DFT results

Ga₅SbAs₂Se₃ (space group #25); LDA (remark: doubtful: it includes the strain energy of another functional's geometry); mixing energy relative to Ga₅As₃Se₃ and Ga₅Sb₃Se₃ in the Pmm2 structure 6.919 meV per atom